DFT results

Task: estimate the PET-MAD-S 1.6 (machine-learned potential) result for Nb6AsP5 (space group Cm) (+1% uniaxial strain along [001]).
Answer: volume 16.3 Å³/atom